Computed values

formula; case; functional; remark; ¹⁷O QCC (C_Q) [MHz]
amorphous InGaZnO4 with a low mass density of 4.75 g cm⁻³; "O atom (bonded to 2 In and 1 Ga; 2.79 Å from the defect) at an O vacancy (charge +2; the missing O was bonded to 1 In, 1 Ga and 1 Zn; nearest metals Ga at 2.1 Å, In at 2.5 Å, Zn at 2.5 Å, In at 3.3 Å and Ga at 3.4 Å)"; HSE06 on r2SCAN geometries; "such values missed their lab check; a learned potential made the glass"; 5.67